r2SCAN+U predicts that a V$_{Mo}^{0}$ center in wolframite-type nickel molybdate [P2/c] (molybdenum-rich environment) has a ΔM$_{tot}$ of 0.0 Bohr magnetons.

r²SCAN predicts that a neutral Mg vacancy in Ba3MgSi2O8 [P-3] (site 1b at 0 0 0.5, Mg-rich) has a ΔM$_{tot}$ of 0.0 Bohr magnetons.

r2SCAN+U predicts that a neutral O vacancy in BaV4O9 [P2/c] (site 4g at 0.11 0.36 0.65, O-rich) has a ΔM$_{tot}$ of 2 Bohr magnetons.

r2SCAN+rVV10 gives a V$_{C}^{0}$ center in zinc dicyanamide [Pnma] (Wyckoff 4c, x = 0.06, y = 0.25, z = 0.48, carbon-rich) a ΔM$_{tot}$ of 0.0 Bohr magnetons.

r2SCAN+rVV10 predicts that a V$_{Sn}^{0}$ center in Ag$_2$SnTeS$_2$ [Imm2] (tin-rich environment) has a ΔM$_{tot}$ of 0.0 Bohr magnetons.

r2SCAN+U gives a V$_{Cr}^{0}$ center in Sr$_2$CrSbO$_6$ [C2/m] (chromium-rich environment) a ΔM$_{tot}$ of 4 Bohr magnetons.

r2SCAN+U gives a V$_{Ba}^{0}$ center in Ba$_2$Ni$_7$F$_{18}$ [P$\bar{1}$] (barium-rich environment) a ΔM$_{tot}$ of -0.1 Bohr magnetons.

r2SCAN+U gives a V$_{O}^{0}$ center in CaFe$_3$O(PO$_4$)$_3$ [P2$_1$/m] (2e site (0.12, 0.25, 0.09), under O-rich conditions) a ΔM$_{tot}$ of 0.0 Bohr magnetons.

r²SCAN predicts that a V$_{Ti}^{0}$ center in Ba$_4$Ti$_{11}$O$_{26}$ [P1] (Wyckoff 1a, (x, y, z) = (0.12, 0.87, 0.32), Ti-rich chemical potentials) has a ΔM$_{tot}$ of 0.0 Bohr magnetons.

r2SCAN+U gives a V$_{Cr}^{0}$ center in β-chromium phosphate [Cmcm] (chromium-rich environment) a ΔM$_{tot}$ of 4 Bohr magnetons.

r²SCAN gives a V$_{Sn}^{0}$ center in BeCdSn$_2$P$_4$ [I$\bar{4}$] (2d site (0, 0.5, 0.75), under Sn-rich conditions) (remark: ends as P on Sn's site beside a vacancy of P) a ΔM$_{tot}$ of 0.0 Bohr magnetons.

r²SCAN predicts that a V$_{Sr}^{0}$ center in cubic strontium fluoride [Fm$\bar{3}$m] (strontium-rich environment) has a ΔM$_{tot}$ of 0.0 Bohr magnetons.